Simulation summary

DFT (PBEsol) predicts that In2Al3As5 (I-4m2) (on the lattice of Ga2Al3As5) (remark: without LO-TO splitting) has a maximum zone-center phonon frequency (no LO-TO splitting) of 396 cm⁻¹.